wurtz-stannite Ag$_{2}$CdGeS$_{4}$, pair: Ag Cd by a learned potential, in random cells that it relaxed and DFT didn't → ordering energy by a learned potential, in cells that it relaxed and DFT didn't 16 meV per atom
Pd$_{3}$W (I4/mmm), pair: Pd W by a learned potential, in random cells that it relaxed and DFT didn't → ordering energy by a learned potential, in cells that it relaxed and DFT didn't 17 meV per atom
mercury beryllium telluride HgBeTe2 (I-42d), pair: Be Hg by a learned potential, in random cells that it relaxed and DFT didn't → ordering energy by a learned potential, in cells that it relaxed and DFT didn't 35 meV per atom
MgN$_{2}$Ti (R$\bar{3}$m), pair: Mg Ti by a learned potential, in random cells that it relaxed and DFT didn't → ordering energy by a learned potential, in cells that it relaxed and DFT didn't 44 meV per atom
SbSc$_{4}$Te$_{3}$ (P6$_{3}$/mmc), pair: Sb Te by a learned potential, in random cells that it relaxed and DFT didn't → ordering energy by a learned potential, in cells that it relaxed and DFT didn't 9 meV per atom
ScHf5N4 (C2/m), pair: Hf Sc by a learned potential, in random cells that it relaxed and DFT didn't → ordering energy by a learned potential, in cells that it relaxed and DFT didn't 16 meV per atom
Ga4Al2O9 (P-3c1), pair: Al Ga by a learned potential, in random cells that it relaxed and DFT didn't → ordering energy by a learned potential, in cells that it relaxed and DFT didn't 2 meV per atom
AgHg$_{2}$InTe$_{4}$ (I$\bar{4}$2m), pair: Ag Hg by a learned potential, in random cells that it relaxed and DFT didn't → ordering energy by a learned potential, in cells that it relaxed and DFT didn't 12 meV per atom
Cd$_{9}$Mg$_{2}$Sr (I4$_{1}$/amd), pair: Cd Mg by a learned potential, in random cells that it relaxed and DFT didn't → ordering energy by a learned potential, in cells that it relaxed and DFT didn't 8 meV per atom